DFT results

- addition WO2Cl2(g) + Si2H6(g) → WO(SiH3O)(SiH3)Cl2(g): PBE0-D3(BJ)//ωB97X-D3(BJ) (remark: not checked against measurements) enthalpy of the singlet transition state relative to the separated reactants at 298 K 103.7 kJ/mol